Li8Fe4O11 in P1, no. 1 / r2SCAN+U / nearest-neighbour bond length d(Fe–O) 1.85 Å / nearest-neighbour bond length d(Li–O) 1.93 Å